Calculated properties

Calculations on the reaction SiCl3* + H* → SiCl2* + HCl(g) (elimination from an adsorbed fragment; the group's Cl leaves with the other site's H, and its Si atom bonds to that site) at two bonded surface atoms (Si-SiCl3 and Si-H) on otherwise hydrogen-terminated Si(110) surface (1.25 nm² supercell) with transition-state theory on RPBE//r2SCAN+rVV10 (remark: not checked against measurements) yield a log10 of the rate constant of crossing the barrier in s⁻¹ (400 °C) of -6.9, a log10 of the rate constant of crossing the barrier in s⁻¹ (600 °C) of -2.1, a log10 of the rate constant of crossing the barrier in s⁻¹ (800 °C) of 0.8 and a log10 of the rate constant of crossing the barrier in s⁻¹ (1000 °C) of 2.9.
Calculations on the etch step (*O)2SiF2 + HF(g) + H2O(g) → (*O)SiF3 + *OH + H2O(g) (HF breaking the Si-O back bond, with H2O as the proton's relay; once the site has reacted with 1 HF) on α-cristobalite SiO2(101) with 4.9 single silanols per nm² (1.63 nm² cell) with transition-state theory on RPBE//r2SCAN+rVV10 (remark: r2SCAN+rVV10 missed its lab check on barriers; the products lie above the transition state; the saddle may be that of another motion) yield a log10 of the rate constant of crossing the barrier in s⁻¹ (from the adsorbed state, 25 °C) of -4.1, a log10 of the rate constant of crossing the barrier in s⁻¹ (from the adsorbed state, 250 °C) of 3.1 and a log10 of the rate constant of crossing the barrier in s⁻¹ (from the adsorbed state, 600 °C) of 7.0.
With transition-state theory on rev-vdW-DF2//r2SCAN+rVV10, we obtain for the reaction C (second layer) + Si (top layer) → C (top layer) + Si (second layer) (direct exchange between the top two layers; the two bonded atoms swap places directly, with no adatom or vacancy to help) on H-covered Si(001)-2×1, strained by −1.5% in its plane (2.29 nm² cell) (remark: not checked against measurements; a spin crossing wasn't calculated; a structure isn't fully relaxed; its electronic state is in doubt) a log10 of the rate constant of crossing the barrier in s⁻¹ (400 °C) of -8.3, a log10 of the rate constant of crossing the barrier in s⁻¹ (600 °C) of -3.2, a log10 of the rate constant of crossing the barrier in s⁻¹ (800 °C) of -0.1 and a log10 of the rate constant of crossing the barrier in s⁻¹ (1000 °C) of 2.1.
With transition-state theory on r2SCAN+rVV10, we obtain for the reaction GaCl3(g) + H* → GaCl2* + HCl(g) (exchange with a surface group; the two bonds swap partners) at a surface Ge atom next to Si on H-covered Si(001)-2×1 (2.36 nm² surface cell) (remark: not checked against measurements) a log10 of the rate constant of crossing the barrier in s⁻¹ (from the adsorbed state, 800 °C) of 8.3 and a log10 of the rate constant of crossing the barrier in s⁻¹ (from the adsorbed state, 1000 °C) of 9.1.
Calculations on the reaction HfCl4 → HfCl3* + Cl* (dissociative adsorption) on bare monoclinic HfO2(-111) (1.31 nm² cell) with transition-state theory on rev-vdW-DF2//r2SCAN+rVV10 (remark: r2SCAN+rVV10 missed its lab check on barriers; a lower path may exist) yield a log10 of the rate constant of crossing the barrier in s⁻¹ (from the adsorbed state, 100 °C) of 2.4, a log10 of the rate constant of crossing the barrier in s⁻¹ (from the adsorbed state, 200 °C) of 4.5, a log10 of the rate constant of crossing the barrier in s⁻¹ (from the adsorbed state, 300 °C) of 5.9 and a log10 of the rate constant of crossing the barrier in s⁻¹ (from the adsorbed state, 400 °C) of 6.8.